## diamond-cubic germanium, Bi_{Ge}–V_{Ge} pair, at the measured lattice, charge -2, spin 1/2, about Cs symmetry, nucleus: Ge with 3 Ge at 2.44 to 2.45 Å and 1 Bi at 2.73 Å, 4.62 Å from the atom with the most spin, mean of 2 alike
hybrid DFT (HSE06) results
remark: probably depends on the cell's size; sensitive to the k-mesh; the isotropic part lacks core polarization
isotropic ⁷³Ge hyperfine constant: -2.68 MHz
⁷³Ge axial hyperfine parameter b (defined by A∥ = a + 2b): -1.36 MHz

## argutite (germanium oxide), Ni_{Ge} defect, charge -1, spin 1/2, about D2h symmetry, nucleus: Ge with 6 O at 1.85 to 1.92 Å, 2.84 Å from the atom with the most spin, mean of 2 alike
r2SCAN on HSE06 geometries results
remark: the isotropic part lacks core polarization
isotropic ⁷³Ge hyperfine constant: 0.42 MHz
⁷³Ge axial hyperfine parameter b (defined by A∥ = a + 2b): -0.13 MHz